Simulation summary

At the r²SCAN-D4/SMD//B3LYP-D4 level, the aqueous cleavage of the Si-O bond of Si(OH)3-OSi(OSiH3)3 (a cluster model of SiO2) by HF with H3O⁺ (3 further explicit waters, etchant at 1 mol/L, its parts already together, associative path) (remark: this method missed its lab check; the change with temperature is unreliable) shows a log10 of the Eyring rate per bond in s⁻¹ (80 °C, 1 mol/L of preassociated etchant) of 2.3.